First-principles data

- Pb4SSeTe2 [C2/m]: PBEsol V/N 30.1 Å³/atom